At the DFT (PBEsol) level, a 2D sheet of ordered Zr₀.₅Ti₀.₅PCl (remark: doubtful) shows a work function of 5.5 eV.

At the DFT (PBE) level, a 2D sheet of WNbS₄ (constrained to the NbWSe₄ lattice) shows a work function of 6.0 eV.

At the r2SCAN meta-GGA level, a 2D sheet of TaTeSe (constrained to the MoTeSe lattice) shows a work function of 5.0 eV.

At the DFT (PBE) level, a sheet of SnSSe (on the lattice of WSSe) (remark: doubtful) shows a work function of 5.7 eV.

According to r2SCAN meta-GGA, a 2D sheet of vanadium(IV) sulfide (+1.5% in-plane uniaxial strain perpendicular to the shortest lattice vector) has a work function of 5.6 eV.

According to DFT (PBE), a 2D sheet of WNbSe₄ has a work function of 5.3 eV.

At the r2SCAN meta-GGA level, a sheet of Zr2VWSe8 (on the lattice of Zr2VWS8) shows a work function of 5.2 eV.

According to DFT (PBEsol), a 2D sheet of ReWS₄ (uniaxially strained by -1% along a shortest lattice vector) has a work function of 4.4 eV.